{"compound": "P-3m1 La2O3(0001) on C2/c Bi2Se3O10(110)", "method": "r²SCAN+rVV10 with HSE06 band edges", "remark": "this method missed its lab check", "CBO (La2O3 − Bi2Se3O10) [eV]": 2.05}
{"compound": "InSb(110) [F-43m] on an YScO3(001) [Pnma] substrate", "method": "r²SCAN+rVV10 with HSE06 band edges", "remark": "this method missed its lab check", "CBO (InSb − YScO3) [eV]": -3.33}